Calculated properties

Crystal	Symmetry	Case	Method	Ionization potential (IP) [eV]
MgBe₂As₂(112̄0)	P3̄m1, No. 164	15.1 Å film	HSE06@PBE	4.74
In2CO	P3m1	(11-20) surface, 3.7 Å film	GGA-PBEsol	5.15
MgZn3O4	Amm2	(010) surface, 11.7 Å film	GGA-PBEsol	5.97
AlIn₂Ga₃As₆(101̄0)	P31m, No. 157	12.3 Å film	RPBE	4.76